Simulation summary

tantalum phosphide TaP (P-6m2, hexagonal) by r²SCAN → net spin moment 0.0 μ_B/atom
ZnSi2PN5 (P21, monoclinic) by r²SCAN → shear modulus 107 GPa, elastic modulus (E) 261 GPa
Lu3Mg2AlTi2O12 (I41/acd, tetragonal) by MPB, on r²SCAN with the gap of HSE06 → minimum wavelength for anomalous GVD in a waveguide 578 nm
bismuth niobium oxide Bi3NbO7 (P-1, triclinic) by r²SCAN → high-frequency dielectric constant ε_∞ (r2SCAN) 5.97
ordered Hg0.5Cd0.5CO3 (R-3, rhombohedral) by DD-r²SCANH with spin-orbit coupling → computed bandgap energy 4.8 eV
orthorhombic BaSiO3 by r²SCAN0 → computed direct gap E_g^dir 7.64 eV, mass per unit volume 4.46 g/cm³, formation energy with respect to competing phases 17 meV/atom [experiment: density 4.4 g/cm³]
Ge15Si3Se28S8 (P222, orthorhombic), gap: own, wavelength: 589, thickness: 500 by r²SCAN → computed blueshift of the optical absorption onset from the electronic band gap 0.20 eV, computed Kane parameter E_p for the transition across the lowest direct bandgap 0.04 eV, n at 589 nm 2.31, optical anisotropy Δn (589 nm) 0.402
SnSb4As3 (R3m, rhombohedral) by r²SCAN → mass per unit volume 6.23 g/cm³, formation energy with respect to competing phases 32 meV/atom, cohesive energy (E_coh) 2.74 eV/atom, total density of states (TDOS) at E_F 0.26 per eV per atom
Cs2Ga2TaO5(AsO4) (P21/m, monoclinic) by r²SCAN → shear modulus 40 GPa, elastic modulus (E) 98 GPa
HfOS (P213, cubic), (201) face by r²SCAN → surface energy 1.1 J m⁻²
barium indium antimonide Ba5In4Sb6 (Pmmn, orthorhombic) by r²SCAN+rVV10 → net spin moment 0.0 μ_B/atom
HfTiNb4O8N4 (C2/m) by HSE → mean atomic volume 13 Å3/atom